With r2SCAN+rVV10, we obtain for Li2PbOsCl8 (P-1, no. 2) an average Li Bader charge of 0.90 e, an average Pb Bader charge of 1.36 e, an average Os Bader charge of 1.52 e and an average Cl Bader charge of -0.59 e.